Simulation summary

Formula & Symmetry & System & Functional & Result \\
\hline
TaMoMn3Si & P63mc & double counting: fixed, bands: r2scan, kelvin: 600 & r²SCAN+DMFT at 600 K with a fixed double counting, paramagnetic & paramagnet's gap by DMFT 0.0 eV; paramagnet's largest lasting local moment along one axis by DMFT 0.93 μB; largest instantaneous local moment along one axis by DMFT 2.13 μB \\
Fe$_{3}$Rh$_{4}$In & I4/mmm & - & r²SCAN+DMFT at 600 K with a fixed double counting, paramagnetic & paramagnet's gap by DMFT 0.0 eV; largest instantaneous local moment along one axis by DMFT 3.05 μB; paramagnet's largest lasting local moment along one axis by DMFT 2.90 μB \\
TiTa$_{7}$Fe$_{4}$Ir$_{6}$Sn$_{8}$ & Pmm2 & - & r²SCAN+DMFT at 600 K with a fixed double counting, paramagnetic & paramagnet's gap by DMFT 0.0 eV; largest instantaneous local moment along one axis by DMFT 1.80 μB; paramagnet's largest lasting local moment along one axis by DMFT 0.83 μB \\
VMnRu$_{2}$ & Fm-3m & double counting: fixed, bands: r2scan, kelvin: 600 & r²SCAN+DMFT at 600 K with a fixed double counting, paramagnetic & paramagnet's gap by DMFT 0.0 eV; lasting local moment by DMFT 3.38 μB; instantaneous local moment by DMFT 3.6 μB \\